DFT results

formula	symmetry	system	theory	remark	result
hydroxylated α-Al2O3(0001) (5.1 terminal OH/nm², 5.1 bridging OH/nm²)	-	surface O atom (bonded to 2 H and Al; donating an H bond to Cl; level with the adsorbate-free surface's top heavy atom; one of 2 alike) beside reacted HCl (split into Cl (with no bond to the surface) and H (on O)), adsorption density 0.73 nm⁻²	r2SCAN+rVV10	other products may be lower	d_min(O–H) 0.97 Å; longest O-H bond distance 1.02 Å; bond distance R(O–Al) 1.85 Å; H···Cl hydrogen-bond length (as donor) 1.89 Å
wurtzite GaN	P63mc	In on Ga's site next to a vacancy of N, charge 0, spin 1/2, about Cs symmetry, nucleus: Ga with 3 N at 1.93 to 1.97 Å, 3.32 Å from the atom with the most spin, mean of 2 alike	PBEsol on HSE06 geometries	-	⁶⁹Ga quadrupolar coupling constant C_Q 34.9 MHz; local spin population from Voronoi analysis 0.117 electrons
monoclinic gallium sesquioxide	-	Si at an interstitial site (Si_i), +4 charge state, 1 × 10²⁰ defects per cm³, excluding phonon scattering by free carriers	PBEsol (partly with r2SCAN force constants) + T-matrix and Boltzmann transport	the same calculation in r2SCAN missed its lab check on dopants that give free carriers; the defect's scattering is probably a little low; rough, as a distortion around the defect is nearly unstable	mode-averaged phonon-defect scattering rate at ν = 1.5 THz 160 ns⁻¹; mode-averaged phonon-defect scattering rate at ν = 2 THz 200 ns⁻¹; mode-averaged phonon-defect scattering rate at ν = 3 THz 290 ns⁻¹; mode-averaged phonon-defect scattering rate at ν = 4 THz 220 ns⁻¹; mode-averaged phonon-defect scattering rate at ν = 6 THz 240 ns⁻¹
copper	Fm-3m	solute element Bi at the (111)-oriented free surface, unreconstructed stepped (332) surface with 11.7 Å wide terraces separated by close-packed, {111}-microfaceted B steps, one Bi every 7.6 Å along the step direction	PBEsol	the same calculation in r2SCAN+rVV10 missed its lab check; sensitive to the k-mesh	E_terrace − E_step (total energies at the most stable site of each kind, positive if the step is preferred) 0.48 eV; ΔE_step per unit step length (Bi, terrace → step) -63 meV/Å; dilute-limit Boltzmann estimate of log10(best step site occupancy/best terrace site occupancy) at 25 °C 8.1; dilute-limit Boltzmann estimate of log10(best step site occupancy/best terrace site occupancy) at 200 °C 5.1; dilute-limit Boltzmann estimate of log10(best step site occupancy/best terrace site occupancy) at 400 °C 3.6
perovskite BaTiO3 with 1 Pb for Ba in 8 formula units	-	stress-free, space group R3m	r2SCAN+rVV10	not checked against measurements	mean barium–ligand distance 2.825 Å; shortest Ba–ligand distance 2.747 Å; ECoN(Ba) 11.9; maximum atomic displacement of Ba relative to its ideal position 0.12 Å; mean lead–ligand distance 2.759 Å; shortest Pb–ligand distance 2.583 Å
ZrC	Fm-3m	interstitial Mg	r2SCAN	-	Mg Bader charge 1.54 e; atomic magnetic moment of magnesium 0 Bohr magnetons; trace of the relaxation volume tensor 17.7 Å3; shortest Mg-C interatomic distance 2.08 Å; shortest Mg-Zr interatomic distance 2.36 Å
F⁻-induced Si–Si bond scission in the silicon model cluster SiH2(SiH3)–SiH3 in water	-	extra explicit waters: 6, etchant: 1 M, mechanism: associative	ωB97M-V/SMD//B3LYP-D4	this method missed its lab check	ΔG(separated reactants → product complex) at 25 °C -39.9 kJ/mol
clean Mo(110) surface	-	band of the rock of CH3 bonded to C (mixed with the torsion of CH3 bonded to C; skeletal bend at CH bonded to two C and N; the 8th highest in wavenumber of 8 such; one mode per cell) at the reacting site after the step SiH3(NiPr2) → SiH3* + NiPr2*, 1.1 nm² surface cell	r2SCAN+rVV10	not checked against measurements; the product may have lower forms	IR intensity per cell with the field normal to the surface 0.0 km/mol
am-Ta2O5 with a surface OH concentration of 4.7 per nm²	-	surface Ta atom (bonded to 5 O, and to N of the adsorbate; 3.7 Å below the adsorbate-free surface's top heavy atom) beside intact adsorbed pyridine, adsorption density 0.79 nm⁻²	PBEsol ΔSCF on r2SCAN+rVV10 geometries	its lab check passed, but had no case like this; one small patch, and a learned potential made the glass; the surface is metastable, as it has a lower form; its calibration, in a metal, may not carry over; less sure for a transition metal in a compound	Ta 4f7/2 binding energy (referenced to the vacuum level of the adsorbate-free surface, calibrated to one measured line) 30.21 eV
borosilicate glass with four B to 15 Si (modelled as Si30B8O72)	-	reaction Si-O + H2 → Si-H + H-O of one molecule with one Si-O bond, at one 1.63 Å bond picked for a low transition state and for a low product, with the attacked Si bonded to 4 O, and the leaving O to 1 B and 1 Si at an angle of 137° to the bond, in the product	r2SCAN+rVV10	the glass is a bond-switching model	interatomic distance from the attacked Si center to the leaving-group O 2.84 Å; distance of the molecule's attacking hydrogen atom from the attacked silicon atom 1.47 Å; interatomic distance between the reacting molecule's attacking H and the migrating H 2.24 Å; O(leaving)–H(transferred) distance 0.97 Å
rutile SnO2	P42/mnm	Ta on Sn's site next to Zn on Sn's site, charge 0, spin 1/2, about Cs symmetry, nucleus: Sn with 6 O at 2.01 to 2.14 Å, 2.14 Å from the atom with the most spin	PBEsol on HSE06 geometries	-	local spin population from Voronoi analysis -0.006 electrons
Ge-Ge bond oxidation by aqueous H2O2 in wet etching of germanium (modeled as a GeH2(GeH3)-GeH3 cluster)	-	one-step oxidation pathway at c_etchant = 1 M, model with 6 additional explicit H₂O	ωB97M-V/SMD//B3LYP-D4	this method missed its lab check; ωB97M-V's barriers for Ge and SiGe are far above those from measured etch rates	Gibbs free energy barrier at 25 °C (largest rise from the reactants or any preceding minimum) 177.7 kJ/mol; log₁₀(k_TST/s⁻¹) per bond (25 °C, [etchant] = 1 M) -18.3; log_10 of the second-order transition-state theory rate constant per bond in M⁻¹ s⁻¹ (25 °C, dilute limit) -18.3
amorphous Ga-Zn oxide (Ga:Zn = 5:1)	-	O atom (bonded to 2 Ga and 1 Zn; 2.91 Å from the defect) at an O vacancy with one H 3.9 Å away (charge -1; as H on metal; the missing O was bonded to 2 Ga and 2 Zn; the metals nearest to the vacant site are Ga at 1.4 Å, Ga at 1.7 Å, Ga at 2.1 Å, Ga at 3.0 Å and Ga at 3.6 Å)	HSE06 on r2SCAN geometries	such values missed their lab check; a learned potential made the glass; metals trap two of the electrons	electric quadrupole coupling constant C_Q of the O-17 nucleus 4.27 MHz
reaction Ru(Me-amd)2(CO)2* → Ru(Me-amd)2(CO)* + CO* on Ru(0001)	-	Me-amd: N,N'-dimethylacetamidinate	r2SCAN+rVV10//rev-vdW-DF2	this method puts whole depositions too far uphill	Δ_rE for separately adsorbed species -0.25 eV
amorphous In-Ga-Zn oxide (In:Ga:Zn = 2:3:1)	-	O atom (bonded to 2 In and 1 Ga; 2.99 Å from the defect) at an O vacancy holding one H (charge +1; as H on metal; the missing O was bonded to 2 In and 1 Ga; nearest metals Ga at 1.9 Å, In at 1.9 Å, In at 2.5 Å, Ga at 2.9 Å and Zn at 3.0 Å)	HSE06 on r2SCAN geometries	such values missed their lab check; a learned potential made the glass	electric quadrupole coupling constant C_Q of the O-17 nucleus 4.51 MHz
transition state of the gas-phase abstraction Si(CH3)3(N(CH3)2) + CF3 → Si(CH3)3(N(CH2)(CH3)) + CHF3	-	doublet pathway	ωB97X-D3(BJ)	-	C···H separation in the bond undergoing cleavage 1.22 Å; C-H Mayer bond order (breaking bond) 0.72; interatomic distance R(C-H) of the incipient bond 1.58 Å; BO_Mayer(C–H) of the forming bond 0.30